DFT results

* a-InGaZnO₄ at a low density of 4.75 g/cm³, O atom (bonded to 1 In, 1 Ga and 1 Zn; 3.42 Å from the defect) at interstitial H (charge -1; as H on metal; nearest metals Zn at 1.7 Å, In at 1.9 Å, In at 3.4 Å, Zn at 3.5 Å and Ga at 3.5 Å): LAK on r2SCAN geometries (remark: such values missed their lab check; a learned potential made the glass; usually not the lowest form at this charge; includes a lasting rearrangement of the glass) ¹⁷O quadrupolar coupling constant C_Q 4.33 MHz